| Compound | System | Theory | Remark | Log10 of the uptake rate on Ru(0001) over that on HfO2 (150 °C) |
|---|---|---|---|---|
| bare Ru(0001) vs. a-HfO$_{2}$ (6.7 OH/nm²) | initial uptake of HfCl4 after the inhibitor bis(dimethylamino)dimethylsilane (100 Pa; a full layer wherever it stays), 10 Pa precursor partial pressure | transition-state theory on r²SCAN+rVV10 (no better than guessing on published processes) | this method missed its lab check on sticking probabilities; first steps on ideal surfaces, not a film's selectivity; one patch of a glass that a learned potential made; this approach missed its lab check on selectivity; uptake on HfO2 may be too high; uptake on Ru(0001) may be too high | -0.2 |